Computed values

Co2Hf2SiGe3 in Amm2, No. 38 | DFT (LDA) | mean density of states in a window of roughly ±0.2 eV centred on EF 0.444 states/eV per atom